Formula & Symmetry & Functional & Reflectance at a wavelength of 450 nm [%] & Reflectance at a wavelength of 550 nm [%] & Reflectance at a wavelength of 633 nm [%] & Reflectance at a wavelength of 650 nm [%] \\
\hline
Y$_2$PtAl$_6$Ge$_4$ & #166 & r2SCAN meta-GGA & 43 & 52 & 52 & 50 \\